DFT results

TiAgCu₄ (No. 216), +3% [001]/[110] shear strain by PET-OMat-S (machine-learned potential) → energy relative to the unstrained cell 2.624 meV/atom, shear stress 2.084 GPa
zinc-blende cadmium(II) sulfide, under biaxial strain of +0.5% in the (110) plane by PET-OMat-S (machine-learned potential) → energy relative to the unstrained cell 0.358 meV/atom, mean in-plane stress, positive in tension 0.435 GPa